r2SCAN meta-GGA predicts that ZrNbMn2FeSi (Cmc2_1) has a mass density of 7.32 g cm⁻³, an E_hull (compound itself excluded from the hull) of 57 meV/atom, an atomization energy per atom of 5.02 eV atom⁻¹ and a density of states at the Fermi energy of 0.71 per eV per atom.
r2SCAN meta-GGA gives V24Si24SbAs22Te (Cm) a computed band gap E_g of 0.00 eV.
QSGW with the vertex gives Ba3SnSe3S (R3m) a bandgap E_g (QSGW + vertex) of 2.24 eV and an E_g^dir (QSGW + vertex) of 2.24 eV.
r2SCAN meta-GGA gives the (110) facet of Ba4GeO3 (Cmcm) a r2SCAN E_ads(NH3, molecular) of -0.66 eV.
r2SCAN+rVV10 gives the (0001) facet of RbSiF5 (P-3m1) a VBM depth below vacuum of 8.41 eV.
r2SCAN+rVV10 predicts that SrBi3Te4 (Pm-3m) has a K_0 of 50 GPa.
HSE06 hybrid DFT predicts that Hf2AlN MAX phase has a computed band gap E_g of 0.00 eV.
r2SCAN meta-GGA predicts that BaZnF4 (Cmc2_1) has a mass density of 5.21 g cm⁻³ and an atomization energy per atom of 4.58 eV atom⁻¹.